First-principles data

PBEsol0 gives LiCu2Rh3S6 [R-3] (remark: doubtful: the cell and its end members may not have kept one structure) an alloy formation enthalpy from the P-3m1 parent compounds LiRhS₂ and CuRhS₂ of 0.239 meV atom⁻¹.